Calculated properties

Compound  Symmetry  Theory  Volume per atom [A^3/atom]
MgCd2Te3  #156  GGA-PBEsol  34
Cs2Li4Br5Cl  #121  LDA  27